SrGeWO$_6$ [P312], CB electrons | r2SCAN+SOC | Seebeck coefficient at 300 K (doping 1e+18 per cm³) -510 μV/K | Seebeck coefficient at 300 K (doping 1e+19 per cm³) -314 μV/K | Seebeck coefficient at 300 K (doping 1e+20 per cm³) -140 μV/K | Seebeck coefficient at 300 K (doping 1e+21 per cm³) -35 μV/K
silver nitrate [Pbca], hole carriers | r2SCAN+SOC | Seebeck coefficient at 900 K (doping 1e+18 per cm³) 760 μV/K | Seebeck coefficient at 900 K (doping 1e+19 per cm³) 562 μV/K | Seebeck coefficient at 900 K (doping 1e+20 per cm³) 364 μV/K | Seebeck coefficient at 900 K (doping 1e+21 per cm³) 174 μV/K